{"compound": "rocksalt CeN", "system": "evaluated at temperature T = 300 K", "method": "r2SCAN", "phonon frequency at 50% of cumulative κ_lat (grain size 100 nm) [cm-1]": 105, "phonon frequency at 90% of cumulative κ_lat (grain size 100 nm) [cm-1]": 274}
{"compound": "copper indium molybdenum oxide (CuInMo2O8)", "space_group": "C2/c", "system": "evaluated at temperature T = 600 K", "method": "r2SCAN", "phonon frequency at 50% of cumulative κ_lat (grain size 100 nm) [cm-1]": 70, "phonon frequency at 90% of cumulative κ_lat (grain size 100 nm) [cm-1]": 331}